Computed values

gas-phase proton-transfer reaction Zn(CH$_3$)$_2$ + CH$_3$OH → Zn(CH$_3$O)(CH$_3$) + CH$_4$
functional: PW6B95-D3(BJ)//ωB97X-D3(BJ)
298 K reaction enthalpy: -60.9 kJ mol⁻¹